DFT results

rutile ZnF2 (space group P42/mnm) by optB88-vdW//rev-vdW-DF2 (remark: not checked against measurements) → formation energy from the elements -2.48 eV/atom; vs expt.: formation enthalpy -764.4 kJ/mol (298 K, fluorine bomb calorimetry)
an O vacancy in amorphous In-Zn oxide (In:Zn = 1:3), 153-atom sample no. 7 by HSE06 (relaxed in HSE06) + transition-state theory with r2SCAN prefactors (remark: a learned potential made the glass; not checked against measurements; corrected for the glass's own relaxation) → E_a(D) of the defect (q = +2, 100–400 °C) 1.20 eV, log10 of the diffusion prefactor in cm²/s (charge +2, 100 to 400 °C) -2.1
BaAlGeF (space group P4/nmm), geometry optimized at the r²SCAN level by LAK + Boltzmann transport with a constant relaxation time (remark: the same calculation in r2SCAN missed its lab check on Hall coefficients for a constant mean free path; the mean Hall coefficient's sign depends on the scattering that is assumed; may not be converged; so anisotropic that a polycrystal's value can lie far from the mean; numerically unsure, as it hardly conducts in one direction) → ordinary low-field Hall coefficient R_H for B ∥ a at 295 K (negative for electrons) -49.0 ×10⁻¹⁰ m³/C, ordinary weak-field Hall coefficient at 295 K with the field along the c axis (negative for electron-like carriers) -16.8 ×10⁻¹⁰ m³/C, direction-averaged ordinary low-field Hall coefficient R_H at 295 K (negative for electrons) -38.3 ×10⁻¹⁰ m³/C
CsCl-type OsSi, geometry optimized at the r²SCAN level by HSE06 + Boltzmann transport with a constant mean free path (remark: the same calculation in r2SCAN missed its lab check; the mean Hall coefficient's sign depends on the scattering that is assumed) → ordinary Hall effect (OHE) coefficient at 295 K (weak field, negative for electrons) 0.216 ×10⁻¹⁰ m³/C
hydrogenated a-SiCN containing 39 atom % H (Si36N22C28H54 supercell), reaction Si-CH3 + HF → Si-F + CH4 of one molecule with one Si-CH3 bond, one typical bond, r = 1.87 Å, θ(Si–C–X) = 107°/111°/115°, nearest neighbors of attacked Si: 2 N and 2 C, of leaving C: 3 H and 1 Si by r2SCAN+rVV10 (remark: the glass is a bond-switching model) → ZPE(pre-reaction complex) − ZPE(free molecule) − ZPE(empty glass) 0.07 eV, zero-point vibrational energy (ZPVE) correction to the saddle-point energy relative to the free molecule and the gas-free glass -0.04 eV, ZPE correction to the reaction energy (relative to the free gas and the empty glass, by-product removed to the gas phase) 0.03 eV
antipolar Pbca phase of Hf0.5Zr0.5O2 with Co substituted on 6.25% of the cation sites and 3.12% of the O sites vacant for charge compensation, relaxed lattice parameters and positions (zero stress), one Hf15Zr15Co2O62 SQS, no configurational averaging by r2SCAN+rVV10 → Co effective coordination number 5.6, mean bond length at Co sites 2.133 Å, Hf effective coordination number 6.7, mean bond length at Hf sites 2.122 Å, Zr effective coordination number 6.7, mean bond length at Zr sites 2.145 Å
[MoO2(H3SiO4)(OH)(H2O)2] in water, distorted octahedral, singlet, ligand bound by 1 O, protonated at O ×3; ligand, in any protonation state: silicate by B3LYP-D4/C-PCM with no outer waters → r(O–H) for the most positive H 0.969 Å, ZPE correction 307.2 kJ mol⁻¹, coordination number of Mo 6
LiRhAl2 (space group Fm-3m), r2SCAN structure by LAK → G/A (ballistic) across (001) 0.897 ×10¹⁵ S/m², G/A (ballistic) across (110) 0.885 ×10¹⁵ S/m², G/A (ballistic) across (111) 0.899 ×10¹⁵ S/m²
gaseous AlH3, name: aluminium trihydride by PBE0-D3(BJ)//ωB97X-D3(BJ) → IP_vert 11.14 eV, AIE 10.22 eV
tungstenite (WS2) (space group P63/mmc), K-on-W substitution (KW) by DD-RSH-CAM (remark: not converged with the cell's size; a lower state may be missing) → ZPL for capture of a valence-band hole (initial charge state -2) 0.82 eV, Franck–Condon shift for hole capture at charge -2 0.06 eV, emission maximum assuming radiative hole capture by a center of charge -2 0.76 eV, emission FWHM at 300 K for hole capture in charge state -2 0.13 eV
Si0.5Ge0.5 (001) 2x1, clean, fully strained to Si, in-plane strain −2.0%, reaction SiH4(g) → SiH3* + H* (dissociative adsorption; SiH3 goes to the Si atom and H to the Ge atom) at the two atoms of one dimer (bare Si and bare Ge), periodic surface cell, 2.36 nm² by HSE06-D3(BJ)//r2SCAN+rVV10 (remark: not checked against measurements; one random arrangement of the alloy) → reactant adsorption energy (negative if bound) -0.48 eV, reaction energy ΔE, separated reactants → product -1.95 eV
substitutional F on the C site in the Ti3AlC(001)/m-HfO2(001)/Ti3AlC(001) metal–insulator–metal stack, located in the electrode at a distance of 2.1 Å from interface #1, CN = 6 (Ti), areal concentration 7.5×10¹³ cm⁻² by hybrid DFT (HSE06) (remark: one site in one model; includes a wider rearrangement of the stack; run without spin; only its sign was checked against measurements) → electron injection barrier shift (positive = EWF increase) 0.01 eV
Pt2CuIn (space group P4/mmm), geometry optimized at the r²SCAN level by PBEsol + Boltzmann transport with a constant mean free path (remark: the same calculation in r2SCAN missed its lab check) → apparent carrier conc. n_Hall at 295 K (from magnitude of avg. R_H) 1.62 ×10²² cm⁻³, μ_Hall/ℓ (T = 295 K, MFP ℓ in nm) 2.44 cm²/Vs
gaseous MnCl(CO)5, name: pentacarbonylchloromanganese by PBE0-D3(BJ)//ωB97X-D3(BJ) (remark: not checked against measurements; the double hybrid and the other functionals disagree; a ground state's spin is unsure) → AIE 8.52 eV
zinc blende AlN with Gd on 41.7% of the cation sites, stress-free, one quasi-random Al28Gd20N48 cell by HSE06 on r2SCAN+rVV10 geometries (remark: not checked against measurements) → E − E_wz 87.2 meV per formula unit
glassy InGaZnO4, Ga atom (bonded to 4 O; 3.83 Å from the defect) at an O vacancy holding one H (charge +1; as H on metal; the missing O was bonded to 1 In, 1 Ga and 1 Zn; nearest metals Zn at 2.0 Å, Ga at 2.0 Å, In at 2.5 Å, Ga at 2.7 Å and Ga at 3.1 Å) by LAK on r2SCAN geometries (remark: such values missed their lab check; a learned potential made the glass) → NQCC C_Q for Ga-71 28.5 MHz